## O diffusion along the Σ5(210)[001] symmetric tilt GB in bcc Nb
RPBE results
remark: the same calculation in r2SCAN missed its lab check
segregation energy from its most stable site in bulk Nb (negative if bound): -0.38 eV